DFT results

## amorphous HfO₂ sandwiched between TiN(001) electrodes, with extra oxygen at an areal density of 5.2 atoms/nm², interface 2
r2SCAN results
remark: one small model of the interface; the same calculation in HSE06 failed its lab check on electron barriers
ΦB,p at the metal/oxide interface: 1.84 eV

## amorphous HfO₂ sandwiched between TaN(001) electrodes, with extra oxygen at an areal density of 4.8 atoms/nm², interface 1
HSE06 results
remark: one small model of the interface; this method failed its lab check on electron barriers
ΦB,p at the metal/oxide interface: 3.84 eV

## stack of monoclinic ZrO2(010) between TiN(001) electrodes with 5.5 more O per nm², interface 1
HSE06 results
remark: one small model of the interface; this method failed its lab check on electron barriers
ΦB,p at the metal/oxide interface: 3.53 eV